An O monovacancy (V_O) in rutile TiO2 [P42/mnm] (charge 0, spin 1, about C1 symmetry, nucleus: Ti with 6 O at 2.00 to 2.03 Å, with the most spin) was studied in DD-PBE0 on HSE06 geometries (remark: hardly checked against measurements for such a metal; the orbital term is left out, and may be large), where its dipolar hyperfine constant T for ⁴⁷Ti (A∥ = a_iso + 2T) equals 5.25 MHz.
Within PBEsol on HSE06 geometries, a Ti-on-Si substitution (Ti_Si) in N2 O1 Si2 [Cmc21] (charge -1, spin 1/2, about C1 symmetry, nucleus: Ti with 1 O at 1.84 Å and 3 N at 1.95 to 1.97 Å, part of the defect and with the most spin) (remark: transition-metal guests' couplings missed their lab check; the orbital term is left out, and may be large) is found to have a dipolar hyperfine constant T for ⁴⁷Ti (A∥ = a_iso + 2T) of 13.9 MHz.
Within DD-PBE0 on HSE06 geometries, Ti on C's site in C [Fd-3m] (charge -1, spin 1/2, about D2d symmetry, nucleus: Ti with 12 C at 1.85 to 2.58 Å, part of the defect and with the most spin) (remark: transition-metal guests' couplings missed their lab check; the orbital term is left out, and may be large) is found to have a dipolar hyperfine constant T for ⁴⁷Ti (A∥ = a_iso + 2T) of 11.6 MHz.
A Ti interstitial defect (Ti_i) in 4H-SiC (4H polytype, charge +3, spin 1/2, about Cs symmetry, nucleus: Ti with 6 C at 1.96 to 2.42 Å and 6 Si at 2.23 to 2.54 Å, part of the defect and with the most spin) was studied in PBEsol on HSE06 geometries (remark: transition-metal guests' couplings missed their lab check; a mean over unlike nuclei or directions; the orbital term is left out, and may be large), where its dipolar hyperfine constant T for ⁴⁷Ti (A∥ = a_iso + 2T) equals 7.23 MHz.
Within DD-PBE0 on HSE06 geometries, Ti on Zr's site in monoclinic ZrO2 [P21/c] (charge +1, spin 1/2, about C1 symmetry, nucleus: Ti with 7 O at 1.86 to 2.29 Å, part of the defect, 2.07 Å from the atom with the most spin) (remark: transition-metal guests' couplings missed their lab check; a lower, rearranged state exists; the orbital term is left out, and may be large) is found to have a dipolar hyperfine constant T for ⁴⁷Ti (A∥ = a_iso + 2T) of -0.25 MHz.
A Ti interstitial defect (Ti_i) in monoclinic HfO2 [P21/c] (charge -1, spin 1/2, about C1 symmetry, nucleus: Ti with 6 O at 2.05 to 2.64 Å and 3 Hf at 2.51 to 2.79 Å, part of the defect and with the most spin) was studied in PBEsol on HSE06 geometries (remark: transition-metal guests' couplings missed their lab check; the orbital term is left out, and may be large), where its dipolar hyperfine constant T for ⁴⁷Ti (A∥ = a_iso + 2T) equals -10.0 MHz.
Within r2SCAN on HSE06 geometries, a Ti interstitial defect (Ti_i) in Ga1 N1 (charge +2, spin 1, about C3v symmetry, nucleus: Ti with 6 N at 2.12 to 2.34 Å and 6 Ga at 2.34 to 2.65 Å, part of the defect and with the most spin) (remark: transition-metal guests' couplings missed their lab check; the orbital term is left out, and may be large; in a test radical the isotropic part was over 25% off the all-electron value) is found to have a dipolar hyperfine constant T for ⁴⁷Ti (A∥ = a_iso + 2T) of 3.46 MHz.
A Ti-on-Hf substitution (Ti_Hf) in ordered Hf0.5Zr0.5O2 [Pc] (polar orthorhombic phase, Hf and Zr in alternate (001) planes, charge -1, spin 1/2, about C1 symmetry, nucleus: Ti with 7 O at 2.03 to 2.42 Å, part of the defect and with the most spin) was studied in HSE06 (remark: transition-metal guests' couplings missed their lab check; the orbital term is left out, and may be large), where its dipolar hyperfine constant T for ⁴⁷Ti (A∥ = a_iso + 2T) equals 18.1 MHz.